DFT results

[PBEsol on HSE06 geometries] 2H-AlN, defect pair of Be substituting for Al and Sc substituting for Al, charge +1, spin 1, about C1 symmetry, nucleus: Al with 4 N at 1.87 to 1.90 Å, 1.89 Å from the atom with the most spin (remark: not a gapped ground state in this method; the isotropic part lacks core polarization): isotropic ²⁷Al hyperfine coupling a = -11.1 MHz, axial ²⁷Al hyperfine coupling b (A∥ = a + 2b) = 0.42 MHz
[DD-PBE0 on HSE06 geometries] alpha-Al₂O₃, defect pair of C substituting for Al and Mg substituting for Al, charge -1, spin 1/2, about C1 symmetry, nucleus: Al with 6 O at 1.76 to 2.08 Å, 2.9 Å from the atom with the most spin (remark: the isotropic part lacks core polarization): isotropic ²⁷Al hyperfine coupling a = 13.6 MHz, axial ²⁷Al hyperfine coupling b (A∥ = a + 2b) = 1.53 MHz